DFT results

| compound | space group | functional | hole Fröhlich mass [m0] | electron Fröhlich mass [m0] |
|---|---|---|---|---|
| 1T-HfS₂ | No. 164 | r²SCAN | 1.2 | 0.83 |
| Sc₂O₂BrCl | No. 25 | r²SCAN | 3.0 | 3.0 |
| chalcopyrite ZnSnP₂ | No. 122 | r²SCAN | 0.45 | 0.10 |
| GaAl₃As₄ (gallium aluminum arsenide) | No. 215 | r²SCAN | 0.55 | 0.16 |
| YScO₃ (yttrium scandium oxide) | No. 62 | r²SCAN | 1.5 | 3.3 |
| Bi2Al4O9 | Pbam | r²SCAN | 2.3 | 0.61 |
| Ga7BN8 | Cm | r²SCAN | 1.5 | 0.23 |
| BaCuScTe₃ (barium copper scandium telluride) | No. 63 | r²SCAN | 0.36 | 0.63 |
| wurtz-stannite Cu₂ZnSiS₄ | - | r²SCAN | 1.2 | 0.27 |
| CdSO₄ | No. 63 | r²SCAN | 1.7 | 0.44 |
| Al₅P₃Se₃ | No. 25 | r²SCAN | 1.6 | 0.39 |
| Ba₄Te₂SeS | No. 10 | r²SCAN | 0.67 | 0.44 |
| Ba₅Ta₄O₁₅ (barium tantalum oxide) | No. 164 | r²SCAN | 2.5 | 1.3 |
| spinel MgSc₂Te₄ | - | r²SCAN | 0.50 | 0.41 |
| Zn₂SeS | No. 160 | r²SCAN | 0.62 | 0.17 |
| Sr6TiO8 | Fm-3m | r²SCAN | 1.8 | 1.2 |
| monoclinic Dy2O3 | C2/m | r²SCAN | 2.8 | 1.1 |
| MgGeAs2 | I-42d | r²SCAN | 0.28 | 0.11 |
| BaSr₂PbF₈ (barium strontium lead fluoride) | No. 139 | r²SCAN | 5.0 | 1.8 |
| 3R-CuAlO₂ | - | r²SCAN | 3.9 | 0.82 |
| delafossite CuInO₂ | No. 166 | r²SCAN | 4.1 | 0.50 |
| In₂Se₅ (indium selenide) | No. 9 | r²SCAN | 2.0 | 0.33 |
| CdAlAsSe | No. 160 | r²SCAN | 0.55 | 0.12 |
| Ca₂HfO₄ (calcium hafnium oxide) | No. 55 | r²SCAN | 3.2 | 0.75 |
| GeSi₃O₈ | No. 154 | r²SCAN | 14 | 0.56 |
| ZnTiF6 | R-3 | r²SCAN | 3.4 | 11 |
| In₃GaP₄ (indium gallium phosphide) | No. 215 | r²SCAN | 0.52 | 0.091 |
| CsAgSe4 | P212121 | r²SCAN | 1.9 | 1.1 |
| herzenbergite (SnS) | - | r²SCAN | 0.50 | 0.26 |
| AgInTeSe | Cc | r²SCAN | 0.29 | 0.063 |
| Sc₂Se₃ (scandium selenide) | No. 70 | r²SCAN | 0.47 | 0.51 |
| Zn₄Te₃Se | No. 215 | r²SCAN | 0.52 | 0.13 |